{"formula": "hydroxylated α-cristobalite SiO2(101) with 4.9 single silanols per nm²", "case": "reaction O-SiH(NMe2)2* + H2O + H2O → O-SiH(NMe2)(OH)* + HNMe2 + H2O (co-reactant's ligand exchange; following O-H* + SiH(NMe2)3 → O-SiH(NMe2)2* + HNMe2; the grafted Si is bonded to one O of the surface), surface supercell of 1.63 nm²", "xc": "RPBE//r2SCAN+rVV10", "remark": "r2SCAN+rVV10 missed its lab check on barriers", "Ea (relative to the adsorbed state) [eV]": 1.25, "ΔE‡ measured from the infinitely separated reactants [eV]": 0.62, "Ea,rev (from adsorbed products) [eV]": 1.17, "Ea,overall incl. desorption (largest energy increase from any state to a later one) [eV]": 1.25}